ωB97M-V//r2SCAN+rVV10 predicts that the reaction Hf(acac)2* + 2 F* → Hf vacancy + HfF2(acac)2(g) at a top Hf atom (originally bonded to 6 F) on HfF4(-111) (1.78 nm² cell) (remark: not checked against measurements) has a desorption energy (E_des) of the etch product of 3.72 eV.

RPBE//rev-vdW-DF2 gives the reaction Zr(N(CH3)2)3(Cp)* + H* → Zr(N(CH3)2)3* + CpH* on Si-terminated ZrSi2(021) (axes c < a < b) (remark: this method puts whole depositions too far uphill) a Δ_rE for separately adsorbed species of 0.08 eV.

ωB97M-V//ωB97X-D3(BJ) gives the gas-phase abstraction by CF₃ from Al(CH₃CH(CH₃)O)(CH₃)₂, giving Al(CH₃CH(CH₂)O)(CH₃)₂ + CHF₃ a heat of reaction ΔH at 298 K of -16.4 kJ/mol, a molar Gibbs energy change on reaction at 100 °C and a pressure of 1 bar of -14.8 kJ/mol, a molar Gibbs energy change on reaction at 200 °C and a pressure of 1 bar of -14.7 kJ/mol, a molar Gibbs energy change on reaction at 300 °C and a pressure of 1 bar of -14.7 kJ/mol and a molar Gibbs energy change on reaction at 400 °C and a pressure of 1 bar of -14.8 kJ/mol.

HSE06 predicts that interstitial F in non-crystalline In-Zn oxide of metal ratio In:Zn = 1:3 (remark: a learned potential made the glass; not checked against measurements; a lower hop is often missed; one hop doesn't show how mobile it is) has a standard deviation over sites of the lowest single-hop barrier for F migration, charge -1 of 0.38 eV.

r2SCAN with semicore states predicts that a Zn atom (bonded to 4 O at 1.96 to 2.04 Å) (the lower in coupling of 2 such) in indium zinc oxide (amorphous, 1 In per 5 Zn) (defect-free, melt-quenched sample 6) (remark: such values missed their lab check; a learned potential made the glass; the sign means little, as η is near 1) has a ⁶⁷Zn C_Q of 15.8 MHz.

HSE06 predicts that Nb on Hf's site next to Sn on Hf's site in monoclinic HfO2 in P21/c (in its lowest form at each charge) (remark: not checked against measurements) has a trace of the relaxation volume tensor for q = -2, E_F at the VBM of 12.6 Å^3 and a relaxation volume for q = -2, E_F at the CBM of 12.5 Å^3.

LDA gives Ruddlesden-Popper-type Sr₄Ti₃O₁₀ in which Sr is partly replaced by La and Na (2 and 2, respectively, per 2 formula units) (lowest arrangement found, stress-free, space group Pc, the ideal Ruddlesden-Popper cell's axes a ≤ b) (remark: not checked against measurements; the Ruddlesden-Popper cell can't hold tilts that may lower it; its symmetry isn't settled) an a-axis length of 3.816 Å, a unit cell parameter b of 3.816 Å, a c-axis length of 27.870 Å, a V/f.u. of 202.90 Å^3, a mean metal–anion–metal bridging angle between octahedra of 165.1 deg and a maximum lattice angle deviation from 90° of 0.2 deg.

optB86b-vdW on r2SCAN geometries gives Na migration by the vacancy mechanism in RuTi in Pm-3m (on Ti's site, paired with a vacancy of Ti) (remark: the same calculation in r2SCAN missed its lab check; may not be converged with the cell's size; an upper bound) a diffusion activation energy at constant vacancy concentration of 2.99 eV.